formula & case & method & remark & shortest Si–Mo bond length between adsorbate and surface [Å] & shortest H–Mo bond length between adsorbate and surface [Å] & longest Si–H bond in the adsorbed species [Å] \\
\hline
SiH3 adsorbed on Mo(110) precovered with 3.6 Br per nm² & 1.12 nm² cell & rev-vdW-DF2 & an adsorbed state may be short-lived & 2.46 & 1.81 & 1.80 \\